compound, symmetry, case, theory, remark, result
Rh(acac)3 adsorbed on Rh(211) precovered with 0.6 CH3 per nm², -, "1.78 nm² cell, acac: acetylacetonate", r²SCAN+rVV10//rev-vdW-DF2, the same calculation in rev-vdW-DF2 missed its lab check on clean surfaces; the slab's lower magnetic state isn't used, binding energy to the surface (negative if bound) -3.48 eV; change in adsorption energy relative to the clean surface (positive = weaker binding) 0.00 eV
bare W(110), -, "band of the scissor of CH2 bonded to C and Ru (mixed with the C-C stretch of CH2 bonded to C and Ru; 2 modes per cell) at the reacting site after the step Ru(dmbd)(CO)3 → Ru(dmbd)(CO)2* + CO* (dmbd = 2,3-dimethylbutadiene), 1.1 nm² cell", r²SCAN+rVV10, such values missed their lab check in r2SCAN+rVV10; the product may have lower forms, intensity-weighted band center in the harmonic approximation 1507 cm⁻¹
amorphous 1:2:1 indium-gallium-zinc oxide, -, "O atom (bonded to 1 Ga and 2 Zn; 3.94 Å from the defect) at an O vacancy (charge +2; the missing O was bonded to 1 In, 1 Ga and 1 Zn; nearest metals Zn at 2.5 Å, In at 2.8 Å, Ga at 2.9 Å, Ga at 3.2 Å and Zn at 3.3 Å)", DFT-r2SCAN, "not checked against measurements; a learned potential made the glass; without the cell's charged background, about 0.2 eV higher per unit of positive charge; with the core hole its sign may differ", O 1s XPS binding energy shift (initial-state approximation) referenced to the mean of all O sites in the defect-free film -0.57 eV; change in the atom's initial-state O 1s binding energy on introducing the defect -0.01 eV
methyl-terminated OSG (SiCOH) with Me/Si = 1.0 (Si22C22O33H66 cell), -, "reaction Si-CH3 + HBr → Si-Br + CH4 of one molecule with one Si-CH3 bond, scission of one 1.85 Å bond chosen for its low-lying transition state, with 2 O and 2 C around the attacked silicon and 3 H and 1 Si around the leaving carbon, whose other bonds lie 111°, 111° and 113° from it", r²SCAN+rVV10, the glass is a bond-switching model, "ΔZPE of the pre-reaction complex (vs. free molecule + bare glass) 0.05 eV; zero-point energy (ZPE) contribution to the transition state energy, referenced to the isolated molecule and the empty glass 0.09 eV; ZPVE correction to the reaction energy (free molecule and guest-free glass as reactants, by-product released to the gas phase) 0.08 eV"
"Pca2₁ Hf0.5Zr0.5O2 with 6.25% Sr on cation sites, compensated by vacancies on 3.12% of O sites", -, "(001) thin film, in-plane biaxial strain 0%, one Hf15Zr15Sr2O62 quasirandom supercell, homogeneous ferroelectric switching along the Pbcm path in which O²⁻ penetrates the cation planes", DFT-PBEsol, the same calculation in r2SCAN+rVV10 missed its lab check; real films switch at far lower fields, "Ec,int from the path's maximum slope, forward direction 17.4 MV/cm; intrinsic coercive field from the maximum slope of the switching path, backward 17.7 MV/cm"
SiF3N(CH3)2 on the Si-terminated (110) surface of Mo5Si3, -, -, detailed balance with unit sticking on r²SCAN+rVV10//rev-vdW-DF2, the same calculation in rev-vdW-DF2 missed its lab check on binding energies, common logarithm of the desorption rate coefficient k_des in s⁻¹ at 200 °C 11.6; common logarithm of the desorption rate coefficient k_des in s⁻¹ at 300 °C 12.3; common logarithm of the desorption rate coefficient k_des in s⁻¹ at 400 °C 12.8
surface dissociation step RuCl2* + * → RuCl* + Cl* on Al/Ru-terminated RuAl(110), -, -, harmonic transition-state theory on RPBE//rev-vdW-DF2, "the barrier may be too low, as DFT didn't follow the whole path", "log10 of the forward rate coefficient in s⁻¹ at 200 °C 8.3; log10 of the forward rate coefficient in s⁻¹ at 300 °C 9.0; log10 of the forward rate coefficient in s⁻¹ at 400 °C 9.5; 300 °C reverse rate constant per site at unit coverages, log10(k/s⁻¹) 5.5"
"hydrogen-occupied oxygen vacancy (one H) in a-In-Sn-Zn-O, metal atomic ratio In:Sn:Zn = 4:1:1", -, averaged over sites, DD-PBE0, "a learned potential made the glass; not checked against measurements; some of its traps are shallow in r2SCAN, and may ionise in a larger cell; leaves out sites that trap nothing; at some sites another trap is over 1 eV lower", Ec − ε(-/+) -0.81 eV; EC − ε(+1/-1) after any downhill hop in each charge state -1.07 eV
amorphous Al2O3 between TaN(001) electrodes with 4.8 more O per nm², -, O atom (bonded to 2 Al at 1.72 to 1.74 Å and 1 La at 2.36 Å; bonded to the added La; 2.8 Å into the amorphous Al2O3 from the electrode's outer plane) at La on Ta's site (0.8 Å outside the electrode's outer plane) in a stack, PBEsol ΔSCF on r²SCAN geometries, "atoms' shifts narrowly missed their lab check; one small model of the interface; the stack has a lower, rebuilt form; includes a wider rearrangement of the stack; atoms move off their sites", "O 1s core-level shift (CLS) referenced to the same atom in the defect-free cell -0.46 eV; initial-state part of the defect-induced O 1s BE shift (same atom, with vs. without the defect) -0.72 eV; O 1s chemical shift due to final-state effects, relative to the same atom in the defect-free system 0.26 eV"
Nb3Al, Pm-3n, "free-standing 0.45 nm diameter [111] nanowire, 8 atoms per repeat, as Al2Nb6, 300 K, current along the wire", RPBE on rescaled r²SCAN geometries, not checked against measurements; partly reconstructed from the ideal cut; functionals differ widely on its moments, ballistic conductance for a Fermi level shift of -0.2 eV 1.04 G₀; ballistic conductance for a Fermi level shift of -0.1 eV 0.966 G₀; ballistic conductance for a Fermi level shift of +0.1 eV 0.919 G₀; ballistic conductance for a Fermi level shift of +0.2 eV 0.401 G₀
clean MgO(100), -, "F atom (bonded to B) of intact adsorbed BF3, adsorbed at an areal density of 0.71/nm²", r²SCAN ΔSCF on r²SCAN+rVV10 geometries, not checked against measurements, "F 1s binding energy shift relative to F bonded to B in gas-phase BF3 -3.97 eV; initial-state term of ΔEB(F 1s) relative to F attached to B in BF3 gas -2.36 eV; F 1s BE shift due to final-state effects, referenced to F bound to B in BF3 vapor -1.61 eV"
amorphous 1:4:1 indium-gallium-zinc oxide, -, "Zn atom (bonded to 4 O; 2.63 Å from the defect) at an O vacancy holding two H (charge +2; as one H on metal and a hydroxyl; the missing O was bonded to 3 Ga and 1 Zn; nearest metals Ga at 1.8 Å, Ga at 2.0 Å, Ga at 2.4 Å, Zn at 2.7 Å and Ga at 3.5 Å)", DFT-r2SCAN, such values missed their lab check; a learned potential made the glass, ⁶⁷Zn C_Q -22.8 MHz; asymmetry ηQ of the quadrupole coupling tensor 0.38